Calculated properties

Formula & Symmetry & Method & Shear modulus [GPa] & Young's modulus [GPa] & Poisson ratio & Density [g/cm³] & Hydrostatic bulk modulus [GPa] & Universal anisotropy index \\
\hline
Pd4Ag3Ga & I4/mmm & DFT-r2SCAN & 36.7 & 101 & 0.38 & 10.9 & 144 & 4.2 \\
tetragonal Cu2SrGe2 & I4/mmm, no. 139 & DFT-r2SCAN & 47.9 & 120 & 0.25 & 6.49 & 80.4 & 0.22 \\
monoclinic Na2(HPO3F)2·5H2O & C2/c, no. 15 & r2SCAN+rVV10 & 10.8 & 28.2 & 0.30 & 1.94 & 21.1 & 0.96 \\
monoclinic Pt2Pd3Ta2 & C2/m, no. 12 & DFT-r2SCAN & 91.2 & 244 & 0.34 & 16.4 & 249 & 0.79 \\
cubic K2SrNiN6O12 & Fm-3, no. 202 & r2SCAN+U & 18.7 & 48.3 & 0.29 & 2.89 & 38.1 & 1.5 \\
spinel magnesium cobaltite & - & r2SCAN+U & 86.3 & 228 & 0.32 & 5.18 & 215 & 0.89 \\
tetragonal PdTiLa2As2O2 & P-4m2, no. 115 & DFT-r2SCAN & 40.5 & 105 & 0.30 & 6.65 & 85.1 & 0.48 \\
monoclinic Au2PtBa4 & C2/m, no. 12 & DFT-r2SCAN & 8.9 & 23.7 & 0.33 & 6.69 & 23.5 & 1.1 \\
NaBa3PdO6 & R-3c & DFT-r2SCAN & 43.2 & 112 & 0.29 & 6.04 & 90.4 & 0.04 \\
tetragonal VSnCrO6 & P4_2nm, no. 102 & r2SCAN+U & 104 & 271 & 0.29 & 5.56 & 217 & 2.0 \\
cubic Ni7Mg & Fm-3m, no. 225 & DFT-r2SCAN & 87.6 & 226 & 0.29 & 8.18 & 181 & 1.3 \\
ZrTa2B4 & Immm & DFT-r2SCAN & 230 & 540 & 0.18 & 10.9 & 278 & 0.13 \\
tetragonal GaAu2Pd5 & I4/mmm, no. 139 & DFT-r2SCAN & 37.0 & 104 & 0.40 & 13.4 & 171 & 2.9 \\
EuCuOSe & P4/nmm & DFT-r2SCAN & 31.1 & 79.5 & 0.28 & 7.34 & 57.3 & 0.74 \\
HfZr4Zn5 & P4/mmm & DFT-r2SCAN & 53.1 & 138 & 0.30 & 7.94 & 117 & 1.4 \\
monoclinic Ga2Sr3Sb4 & C2/c, no. 15 & r2SCAN+rVV10 & 21.8 & 55.2 & 0.26 & 5.08 & 38.2 & 0.40 \\